First-principles data

## bare Cu(111) surface relative to amorphous Ta₂O₅ with 4.7 OH nm⁻², initial uptake of HfCl4 after the inhibitor bis(dimethylamino)dimethylsilane (100 Pa; a layer with a one-molecule gap in each cell wherever it stays), gas-phase precursor at a pressure of 10 Pa
transition-state theory on r²SCAN+rVV10 (no better than guessing on published processes) results
remark: this method missed its lab check on sticking probabilities; first steps on ideal surfaces, not a film's selectivity; one patch of a glass that a learned potential made; the limits are for a further step that takes 1 s or no time; the slab has a lower form; this approach missed its lab check on selectivity
lower limit of log10 of the uptake rate on Cu(111) over that on Ta2O5 (150 °C): -1.9
upper limit of log10 of the uptake rate on Cu(111) over that on Ta2O5 (150 °C): 1.1